Ga3 Mn5 Y4 (C2/m) / r2SCAN+rVV10 / formation energy: -0.4 eV/atom
Bi1 Pa2 U1 (P4/mmm) / r2SCAN / formation energy: -0.1 eV/atom